DFT (PBEsol) predicts that the point defect Hf_Pb (q = 0) in Pb2HfTiO6 (Amm2) (30-atom simulation cell, with respect to the elemental phases) has a defect formation energy of -1.9 eV.

DFT-LDA gives the (10-10) surface of RbC8 (P6/mmm) (12.9 Å film) a density of states N(E) averaged over approximately E_F ± 0.2 eV of 0.513 states/eV per atom.

DFT (PBEsol) gives Pb3ZrTiSnO9 (Pm) a ΔE_f of -2.1 eV atom⁻¹.

r2SCAN meta-GGA gives Y3InGa2N6 (Cm) an effective mass of electrons of 0.19 m_0.